Simulation summary

We ran DD-RSH-CAM + a hydrogenic model with r2SCAN's band mass on B_i in rhombohedral antimony telluride (R-3m) (remark: an unsure finite-size correction; a lower state may be missing; spin-orbit coupling matters here, and is left out; this method missed its lab check) and found that its donor level (+/0) above E_v is 0.28 eV and its donor level (+/0) below E_c is 0.00 eV.
We ran r2SCAN+rVV10 on interstitial S inside the layer in free-standing monolayer GaS (remark: the same atoms are lower as another defect; such values missed their lab check) and found that its double acceptor level (-/2-) above E_v is 3.35 eV, its double acceptor level (-/2-) below E_c is -0.54 eV and its Fermi-level position of the -1/-2 charge-state transition, with the vacuum level as zero is -3.15 eV.
When Ti_i in 4H-silicon carbide is calculated with r2SCAN with HSE06 band edges (remark: a lower state may be missing; less sure for a partly filled d or f shell; an unsure finite-size correction; the host's gap may be too narrow), the transition level (4+/3+) above E_v is 0.45 eV, the transition level (4+/3+) below E_c is 2.69 eV, the triple donor level (3+/2+) above E_v is 0.85 eV and the triple donor level (3+/2+) below E_c is 2.29 eV.
We ran HISS on Si_N in AlN (aluminum nitride) (spin-polarized, total moment 1 μB at charge state 0 and 0 μB at charge state -1) (remark: this method missed its lab check) and found that its acceptor level (0/-) above E_v is 3.42 eV and its acceptor level (0/-) below E_c is 3.20 eV.
We ran DD-RSH-CAM on B_Mo in 2H-molybdenum diselenide (remark: not converged with the cell's size; a lower state may be missing; a charge may not be stable; this method missed its lab check) and found that its donor level (+/0) above E_v is 0.01 eV and its donor level (+/0) below E_c is 1.38 eV.
When Al_i in alpha-gallium oxide is calculated with r2SCAN with HSE06 band edges + a hydrogenic model with r2SCAN's band mass (remark: a lower state may be missing; the host's gap may be too narrow), the double donor level (2+/+) above E_v is 4.57 eV, the double donor level (2+/+) below E_c is 0.07 eV, the donor level (+/0) above E_v is 4.62 eV and the donor level (+/0) below E_c is 0.02 eV.
We ran r2SCAN+rVV10+SOC on Nb on W's site in free-standing monolayer 2H-WS2 (remark: a carrier spreads over the cell; such values missed their lab check) and found that its acceptor level (0/-) above E_v is 0.43 eV, its acceptor level (0/-) below E_c is 1.28 eV and its Fermi-level position of the 0/-1 charge-state transition, with the vacuum level as zero is -5.29 eV.
When Mn on Se's site in free-standing monolayer 2H-WSe2 is calculated with r2SCAN+rVV10+SOC (remark: such values missed their lab check), the donor level (+/0) above E_v is -0.33 eV, the donor level (+/0) below E_c is 1.74 eV, the Fermi-level position of the +1/0 charge-state transition, with the vacuum level as zero is -5.42 eV, the acceptor level (0/-) above E_v is 1.46 eV, the acceptor level (0/-) below E_c is -0.05 eV and the Fermi-level position of the 0/-1 charge-state transition, with the vacuum level as zero is -3.63 eV.
When Zr_Dy in cubic dysprosium oxide (Wyckoff 8a site, 6-fold coordinated by O, mean neighbour distance 2.28 Å) is calculated with HSE (remark: less sure for a partly filled d or f shell; a lower state may be missing; a charge may not be stable; the host's gap may be too narrow; this method missed its lab check), the acceptor level (0/-) above E_v is 5.40 eV and the acceptor level (0/-) below E_c is 0.07 eV.
We ran DD-RSH-CAM on C_i in o-hafnium oxide (Pca21) (remark: a lower state may be missing; a charge may not be stable; this method missed its lab check) and found that its double donor level (2+/+) above E_v is 4.04 eV, its double donor level (2+/+) below E_c is 3.06 eV, its donor level (+/0) above E_v is 4.13 eV, its donor level (+/0) below E_c is 2.98 eV, its acceptor level (0/-) above E_v is 4.44 eV and its acceptor level (0/-) below E_c is 2.66 eV.
When Os_Ga in InGaZnO4 (IGZO) (P2/m) (ordered cations, spin moment of 2 μB in the +1 charge state and 3 μB in the 0 charge state) is calculated with HSE, the donor level (+/0) above E_v is 2.80 eV and the donor level (+/0) below E_c is 0.22 eV.
We ran HSE on N_O in ZrO2 (zirconia) (P42/nmc) (remark: an unsure finite-size correction; the host's gap may be too narrow; not checked against measurements) and found that its transition level (5+/4+) above E_v is 1.40 eV and its transition level (5+/4+) below E_c is 4.34 eV.
When Pt_Al in α-alumina (R-3c) is calculated with G₀W₀@r2SCAN + r2SCAN relaxation energies (remark: spin-orbit coupling matters here, and is left out; less sure for a partly filled d or f shell; the carriers may be the host's own; a charge may not be stable; the host's gap may be too narrow; not converged with the cell's size; not checked against measurements), the double donor level (2+/+) above E_v is 0.61 eV.
When H_Si in Si (silicon) is calculated with HSE (remark: not converged with the cell's size; this method missed its lab check), the donor level (+/0) above E_v is 0.28 eV and the donor level (+/0) below E_c is 0.87 eV. Experimentally, Si (Fd-3m) has a defect level below the conduction band of 175 meV (single crystal, for H, donor (0/+), bond-centred H, electron emission activation energy, Laplace DLTS) and a defect level below the conduction band of 0.2 eV (for H, donor, bond-centred site, approximate).
When N_i in cubic boron arsenide is calculated with HSE (remark: a lower state may be missing; this method missed its lab check), the donor level (+/0) above E_v is 0.66 eV, the donor level (+/0) below E_c is 1.17 eV, the acceptor level (0/-) above E_v is 0.97 eV and the acceptor level (0/-) below E_c is 0.85 eV.
We ran HSE06 on r2SCAN geometries on an additional copper atom in the amorphous Na2Si2O5 matrix (ground-state site in each structural model, averaged over models) (remark: not checked against measurements; a learned potential made the glass) and found that its double donor level (2+/+) above E_v is 1.84 eV and its transition level (+/-) above E_v is 4.35 eV.
When C_i in fluorite calcium fluoride is calculated with r2SCAN with HSE06 band edges (remark: a lower state may be missing; the guest may have taken a host atom's site; an unsure finite-size correction; the host's gap may be too narrow), the transition level (4+/2+) above E_v is 2.59 eV and the transition level (4+/2+) below E_c is 6.85 eV.
We ran rev-vdW-DF2 on B on Se's site in free-standing monolayer InSe (remark: such values missed their lab check) and found that its acceptor level (0/-) above E_v is 0.96 eV, its acceptor level (0/-) below E_c is 0.50 eV and its Fermi-level position of the 0/-1 charge-state transition, with the vacuum level as zero is -5.19 eV.
When Cu on Ge's site in GeSi3 (P-4m2) (an ordered alloy) is calculated with G₀W₀@r2SCAN + r2SCAN relaxation energies (remark: less sure for a partly filled d or f shell; a charge may not be stable; not converged with the cell's size; not checked against measurements), the double acceptor level (-/2-) above E_v is 0.95 eV.
We ran HSE on Al_Mo defect in a free-standing 2H-MoS2 monolayer (remark: a charge is only barely stable; such values missed their lab check) and found that its donor level (+/0) above E_v is 0.04 eV, its donor level (+/0) below E_c is 2.18 eV, its Fermi-level position of the +1/0 charge-state transition, with the vacuum level as zero is -6.34 eV, its double acceptor level (-/2-) above E_v is 2.18 eV, its double acceptor level (-/2-) below E_c is 0.05 eV and its Fermi-level position of the -1/-2 charge-state transition, with the vacuum level as zero is -4.20 eV.
We ran r2SCAN with HSE06 band edges on Ti_Y in cubic yttrium oxide (Wyckoff 8a site, 6-fold coordinated by O, mean neighbour distance 2.28 Å) (remark: less sure for a partly filled d or f shell; the host's gap may be too narrow; this method missed its lab check) and found that its donor level (+/0) above E_v is 3.98 eV and its donor level (+/0) below E_c is 1.67 eV.
We ran r2SCAN+rVV10+SOC on a freestanding 2H-phase WTe2 monolayer with two neighboring Te vacancies in the same Te plane (remark: such values missed their lab check) and found that its double acceptor level (-/2-) above E_v is 0.97 eV, its double acceptor level (-/2-) below E_c is -0.12 eV and its Fermi-level position of the -1/-2 charge-state transition, with the vacuum level as zero is -3.62 eV.
We ran HSE on O interstitial in 1:1:2 (In:Ga:Zn) amorphous In-Ga-Zn oxide (average over sites) (remark: a learned potential made the glass; not checked against measurements, and a related check on crystals missed) and found that its transition level (0/2-) above E_v is 1.45 eV.
When substitutional C on the Se site in freestanding 1T-HfSe2 monolayer is calculated with HSE (remark: depends on the cell's size; a charge is only barely stable; such values missed their lab check), the donor level (+/0) above E_v is 0.05 eV, the donor level (+/0) below E_c is 1.31 eV and the Fermi-level position of the +1/0 charge-state transition, with the vacuum level as zero is -6.08 eV.